Computed values

| Crystal | Space group | System | Method | Result |
|---|---|---|---|---|
| SrMg2PtGa | - | thin film exposing the (100) face, roughly 9 Å in thickness, outermost Ga sites occupied by In | AM05 | average DOS within approximately ±0.2 eV of the Fermi level 0.535 states/eV per atom |
| Ca3Ga4Al2 | C2/m | (0 1 0) face, 8.8 Å thin film | PBEsol+D3(BJ) | average DOS within approximately ±0.2 eV of the Fermi level 0.603 states/eV per atom |
| Zr6N5 | C2/m | (1 1 0) face, 4.6 Å thin film | TASK | average DOS within approximately ±0.2 eV of the Fermi level 0.531 states/eV per atom |
| Li | - | (0001) film, about 15 Å thick, with Mg for the outermost Li | DFT-PBEsol | average DOS within approximately ±0.2 eV of the Fermi level 0.528 states/eV per atom |
| BaSnBi2 | - | thin film exposing the (001) face, ≈9-Å-thick layer with the outermost Bi substituted by Sb, indices in the ordered crystal's lattice basis | PBEsol+D3(BJ) | average DOS within approximately ±0.2 eV of the Fermi level 0.630 states/eV per atom |
| La2AgSn2 | - | thin film exposing the (100) face, ≈8-Å-thick layer with the outermost La substituted by Y, indices in the ordered crystal's lattice basis | DFT (LDA) | average DOS within approximately ±0.2 eV of the Fermi level 0.702 states/eV per atom |
| Nb5Cr4Fe | P4/mmm | (1 1 0) face, 4.3 Å thin film | HSE03 | average DOS within approximately ±0.2 eV of the Fermi level 0.620 states/eV per atom; spin polarisation near the Fermi level 9.10 %; highest spin magnetic moment among all atomic sites 3.061 Bohr magnetons |
| Sc2SeS | R3m | - | DFT-HSE06 | average DOS within approximately ±0.2 eV of the Fermi level 0.136 states/eV per atom |
| TaNbCrFe | P4mm | (1 1 0) face, 6.5 Å thin film | DFT-PBEsol | average DOS within approximately ±0.2 eV of the Fermi level 0.926 states/eV per atom; spin polarisation near the Fermi level -34.64 %; highest spin magnetic moment among all atomic sites 1.429 Bohr magnetons |
| Hf2ZrTiN2 | Amm2 | (0 1 0) face, 7.5 Å thin film | r2SCAN+SOC | average DOS within approximately ±0.2 eV of the Fermi level 0.757 states/eV per atom |
| CoPdNi2 | P-6m2 | (11-20) face, 3.8 Å thin film | DFT-r2SCAN | average DOS within approximately ±0.2 eV of the Fermi level 0.917 states/eV per atom; spin polarisation near the Fermi level -59.67 %; highest spin magnetic moment among all atomic sites 2.143 Bohr magnetons |
| Mg3Y3AgZn2 | P-62m | (10-10) surface, 12.9 Å film | DFT-r2SCAN | average DOS within approximately ±0.2 eV of the Fermi level 0.950 states/eV per atom |
| TiNb2 | I4/mmm | (001) surface, 9.6 Å film | HSEsol | average DOS within approximately ±0.2 eV of the Fermi level 0.822 states/eV per atom |
| TiZnBi | - | thin film exposing the (001) face, thickness ≈ 14 Å, indexed as {001} in the underlying tetragonal cell, As substituted for the outermost Bi | HSE03+SOC | average DOS within approximately ±0.2 eV of the Fermi level 0.448 states/eV per atom |
| K2AlF6 | - | thin film exposing the (10-10) face, ca. 10 Å thick, in the ordered crystal's own setting | HSE12 | average DOS within approximately ±0.2 eV of the Fermi level 0.490 states/eV per atom |
| Sc4PdNi3 | R-3m | (10-10) face, 5.2 Å thin film | HSEsol | average DOS within approximately ±0.2 eV of the Fermi level 0.499 states/eV per atom |